DFT results

compound & symmetry & case & functional & remark & result \\
\hline
diamond cubic Si & - & S–S complex ($\mathrm{S_{Si}}$–$\mathrm{S_{Si}}$), overall spin moment 1 μB when the defect charge is +1, 0 μB when it is 0 & HSE06 & depends on the cell's size; from an extrapolated curve; such barriers missed their lab check, and real ones can be far lower & classical e⁻ capture barrier (CCD curve crossing, q$_{initial}$ = +1) 0.27 eV \\
wurtzite GaN & - & P–Ca complex ($\mathrm{P_{N}}$–$\mathrm{Ca_{Ga}}$), M$_{tot}$ = 1 μ_B at q = +2, M$_{tot}$ = 0 μ_B at q = +1, metastable state at q = +1 & DD-r²SCAN & it has rearranged away from the named sites; one charge is never the lowest (negative U); from an extrapolated curve; such barriers missed their lab check, and real ones can be far lower & classical h⁺ capture barrier (CCD curve crossing, q$_{initial}$ = +1) 0.03 eV \\
β-Si$_3$N$_4$ & P6$_3$/m, no. 176 & Si–Mg complex ($\mathrm{Si_{N}}$–$\mathrm{Mg_{Si}}$), on N bonded to 3 Si at 1.74 Å on average, magnetization 1 μB per cell at charge +2 and 0 μB per cell at charge +1, not the lowest-energy form at charge +1 & HSE06 & it has rearranged away from the named sites; a lower electronic state was found; such barriers missed their lab check, and real ones can be far lower & classical h⁺ capture barrier (CCD curve crossing, q$_{initial}$ = +1) 1.55 eV; Marcus barrier for valence-band hole capture by the +1 charge state 1.27 eV \\
monoclinic HfO2 & P21/c & Ba on Hf's site next to F on O's site, on the O site with 3 Hf neighbours at a mean 2.08 Å, net spin 1 μB at charge -2 and 0 μB at charge -3 & HISS & it has rearranged away from the named sites; one charge is never the lowest (negative U); such barriers missed their lab check, and real ones can be far lower & classical e⁻ capture barrier (CCD curve crossing, q$_{initial}$ = -2) 0.11 eV; Marcus-theory energy barrier to electron capture, initial charge -2 0.11 eV \\
rutile (TiO$_2$) & - & H interstitial defect ($\mathrm{H_{i}}$), overall spin moment 0 μB when the defect charge is +1, 1 μB when it is 0 & HISS & depends on the cell's size; the host also self-traps holes; such barriers missed their lab check, and real ones can be far lower & classical h⁺ capture barrier (CCD curve crossing, q$_{initial}$ = 0) 1.37 eV \\
α-Al$_2$O$_3$ & - & Cu interstitial defect ($\mathrm{Cu_{i}}$), overall spin moment 2 μB when the defect charge is +3, 1 μB when it is +2 & HSE06 & such barriers missed their lab check, and real ones can be far lower & classical h⁺ capture barrier (CCD curve crossing, q$_{initial}$ = +2) 0.04 eV; Marcus barrier for valence-band hole capture by the +2 charge state 0.04 eV \\
monoclinic ZrO$_2$ & P2$_1$/c, no. 14 & interstitial O ($\mathrm{O_{i}}$), overall spin moment 0 μB when the defect charge is 0, 1 μB when it is -1 & HISS & a lower electronic state was found; one charge is never the lowest (negative U); one vibration describes it poorly; the host also self-traps holes; such barriers missed their lab check, and real ones can be far lower & classical h⁺ capture barrier (CCD curve crossing, q$_{initial}$ = -1) 0.00 eV \\
bixbyite In$_2$O$_3$ & - & In-site Au ($\mathrm{Au_{In}}$), on In bonded to 6 O at 2.19 Å on average, magnetization 1 μB per cell at charge +1 and 0 μB per cell at charge 0, not the lowest-energy form at charge +1 & r²SCAN & one charge is never the lowest (negative U); the host also self-traps holes; such barriers missed their lab check, and real ones can be far lower & classical h⁺ capture barrier (CCD curve crossing, q$_{initial}$ = 0) 0.00 eV; Marcus barrier for valence-band hole capture by the 0 charge state 0.00 eV \\
rutile SnO$_2$ & - & Sn-site Ca ($\mathrm{Ca_{Sn}}$), overall spin moment 1 μB when the defect charge is -1, 0 μB when it is -2 & DD-r²SCAN & the carrier changes its orbital on the way; such barriers missed their lab check, and real ones can be far lower & classical e⁻ capture barrier (CCD curve crossing, q$_{initial}$ = -1) 0.12 eV; Marcus-theory energy barrier to electron capture, initial charge -1 0.17 eV; Marcus barrier for valence-band hole capture by the -2 charge state 0.07 eV \\
zinc-blende GaAs & - & As-site Cl ($\mathrm{Cl_{As}}$), overall spin moment 1 μB when the defect charge is +1, 0 μB when it is 0 & HISS & one charge is never the lowest (negative U); one vibration describes it poorly; from an extrapolated curve; such barriers missed their lab check, and real ones can be far lower & classical h⁺ capture barrier (CCD curve crossing, q$_{initial}$ = 0) 0.02 eV \\
hexagonal GeO$_2$ & - & Ge-site B ($\mathrm{B_{Ge}}$), M$_{tot}$ = 2 μ_B at q = +1, M$_{tot}$ = 1 μ_B at q = 0, metastable state at q = +1 & r²SCAN & the same atoms are lower as another defect; one charge would lose its carrier to a band; depends on the cell's size; from an extrapolated curve; such barriers missed their lab check, and real ones can be far lower & classical h⁺ capture barrier (CCD curve crossing, q$_{initial}$ = 0) 0.16 eV; Marcus barrier for valence-band hole capture by the 0 charge state 0.16 eV \\
wurtzite AlN & P63mc & Pd on Al's site, net spin 1 μB at charge -2 and 0 μB at charge -3 & r²SCAN & the carrier changes its orbital on the way; such barriers missed their lab check, and real ones can be far lower & classical e⁻ capture barrier (CCD curve crossing, q$_{initial}$ = -2) 0.03 eV; Marcus-theory energy barrier to electron capture, initial charge -2 0.03 eV \\
wurtzite ZnO & P6$_3$mc, no. 186 & Zn-site Bi ($\mathrm{Bi_{Zn}}$), overall spin moment 0 μB when the defect charge is +3, 1 μB when it is +2 & HISS & one vibration describes it poorly; such barriers missed their lab check, and real ones can be far lower & classical e⁻ capture barrier (CCD curve crossing, q$_{initial}$ = +3) 1.22 eV; Marcus-theory energy barrier to electron capture, initial charge +3 0.45 eV; classical h⁺ capture barrier (CCD curve crossing, q$_{initial}$ = +2) 0.17 eV; Marcus barrier for valence-band hole capture by the +2 charge state 0.08 eV \\
alpha-quartz SiO$_2$ & - & P–Mg complex ($\mathrm{P_{Si}}$–$\mathrm{Mg_{Si}}$), M$_{tot}$ = 0 μ_B at q = +1, M$_{tot}$ = 1 μ_B at q = 0, metastable state at q = 0 & HSE06 & it has rearranged away from the named sites; a lower electronic state was found; one vibration describes it poorly; from an extrapolated curve; such barriers missed their lab check, and real ones can be far lower & classical e⁻ capture barrier (CCD curve crossing, q$_{initial}$ = +1) 0.09 eV \\
rhombohedral perovskite AlLaO$_3$ & - & Al-site Mn ($\mathrm{Mn_{Al}}$), overall spin moment 4 μB when the defect charge is 0, 5 μB when it is -1 & r²SCAN & from an extrapolated curve; such barriers missed their lab check, and real ones can be far lower & classical h⁺ capture barrier (CCD curve crossing, q$_{initial}$ = -1) 0.81 eV \\
InGaZnO4 & P2/m & Zn on Ga's site next to a vacancy of Ga, with its cations ordered, net spin 2 μB at charge 0 and 1 μB at charge -1 & HISS & the carrier changes its orbital on the way; one vibration describes it poorly; such barriers missed their lab check, and real ones can be far lower & classical e⁻ capture barrier (CCD curve crossing, q$_{initial}$ = 0) 0.00 eV; Marcus-theory energy barrier to electron capture, initial charge 0 0.00 eV; Marcus barrier for valence-band hole capture by the -1 charge state 0.01 eV \\
Si$_2$N$_2$O & Cmc2$_1$, no. 36 & O-on-N antisite defect ($\mathrm{O_{N}}$), M$_{tot}$ = 1 μ_B at q = 0, M$_{tot}$ = 0 μ_B at q = -1, metastable state at q = -1 & DD-r²SCAN & one charge is never the lowest (negative U); such barriers missed their lab check, and real ones can be far lower & classical e⁻ capture barrier (CCD curve crossing, q$_{initial}$ = 0) 0.18 eV; Marcus-theory energy barrier to electron capture, initial charge 0 0.16 eV \\
4H-SiC & P63mc & vacancy of Si next to interstitial H, on the hexagonal site of Si, net spin 1 μB at charge 0 and 2 μB at charge -1 & DD-r²SCAN & may be a broken-symmetry spin state; the spin is unsure; such barriers missed their lab check, and real ones can be far lower & classical e⁻ capture barrier (CCD curve crossing, q$_{initial}$ = 0) 2.28 eV; Marcus-theory energy barrier to electron capture, initial charge 0 2.16 eV; classical h⁺ capture barrier (CCD curve crossing, q$_{initial}$ = -1) 1.93 eV; Marcus barrier for valence-band hole capture by the -1 charge state 1.78 eV \\
cubic GaP & - & Ga-site Re ($\mathrm{Re_{Ga}}$), overall spin moment 0 μB when the defect charge is 0, 1 μB when it is -1 & HISS & from an extrapolated curve; such barriers missed their lab check, and real ones can be far lower & classical e⁻ capture barrier (CCD curve crossing, q$_{initial}$ = 0) 0.18 eV \\
β-Ga$_2$O$_3$ & - & vacancy–Ca complex ($\mathrm{Vac_{Ga}}$–$\mathrm{Ca_{Ga}}$), 4-fold O-coordinated Ga site (mean distance 1.84 Å) and 6-fold O-coordinated Ga site (mean distance 2.00 Å), total magnetic moment 1 μB for q = +1 and 2 μB for q = 0 & HISS & the same atoms are lower as another defect; the spin is unsure; may be a broken-symmetry spin state; the carrier's state changes on the way, so the curve is extrapolated; from an extrapolated curve; such barriers missed their lab check, and real ones can be far lower & classical e⁻ capture barrier (CCD curve crossing, q$_{initial}$ = +1) 0.93 eV \\
A-La$_2$O$_3$ & - & La-site Sb ($\mathrm{Sb_{La}}$), overall spin moment 0 μB when the defect charge is 0, 1 μB when it is -1 & HSE06 & one charge is never the lowest (negative U); from an extrapolated curve; such barriers missed their lab check, and real ones can be far lower & classical e⁻ capture barrier (CCD curve crossing, q$_{initial}$ = 0) 0.26 eV; Marcus-theory energy barrier to electron capture, initial charge 0 0.21 eV \\
periclase (MgO) & - & Mg vacancy defect ($\mathrm{Vac_{Mg}}$), overall spin moment 1 μB when the defect charge is -1, 0 μB when it is -2 & HISS & the carrier changes its orbital on the way; from an extrapolated curve; such barriers missed their lab check, and real ones can be far lower & classical h⁺ capture barrier (CCD curve crossing, q$_{initial}$ = -2) 0.00 eV \\
ZrHfO$_4$ & Pc, no. 7 & Hf-site Sr ($\mathrm{Sr_{Hf}}$), overall spin moment 1 μB when the defect charge is +1, 0 μB when it is 0 & DD-r²SCAN & the same atoms are lower as another defect; the host also self-traps holes; from an extrapolated curve; such barriers missed their lab check, and real ones can be far lower & classical h⁺ capture barrier (CCD curve crossing, q$_{initial}$ = 0) 0.01 eV; Marcus barrier for valence-band hole capture by the 0 charge state 0.02 eV \\